Calculated properties

We ran rev-vdW-DF2 on CH₃_ad on the Al₃Sc(111) facet terminated by both Al and Sc and already bearing Br adatoms at an areal density of 8.6 nm⁻² (surface cell area 1.16 nm²) and found that its shortest C–Al bond length between adsorbate and surface is 2.08 Å, its shortest C–Sc bond length between adsorbate and surface is 2.50 Å, its shortest H–Sc bond length between adsorbate and surface is 2.28 Å and its length of the longest C-H bond within the adsorbed species is 1.11 Å.
We ran rev-vdW-DF2 on CH₂N on Al/Cu-terminated θ-CuAl₂(101) and found that its shortest C–Al bond length between adsorbate and surface is 2.05 Å, its shortest N–Al bond length between adsorbate and surface is 1.89 Å, its length of the longest C-H bond within the adsorbed species is 1.11 Å and its intramolecular C–N bond length of the adsorbed species is 1.49 Å.
We ran r²SCAN+rVV10 on CO adsorbed on bare α-Al2O3(1-102) (coverage 0.82 per nm², intact) and found that its shortest bond from adsorbate C to surface Al is 2.17 Å and its largest-magnitude change in C-O bond length on adsorption (signed) is -0.005 Å.
When CH₃ on Al-terminated Al₃Ti(110) with a preadsorbed Al(CH₃) density of 5.7 × 10¹⁴ cm⁻² (surface cell area 1.4 nm²) is calculated with rev-vdW-DF2 (remark: the layer rearranges into a lower form than its reference; the search may have missed a lower arrangement of the layer), the shortest C–Al bond length between adsorbate and surface is 2.04 Å and the length of the longest C-H bond within the adsorbed species is 1.11 Å.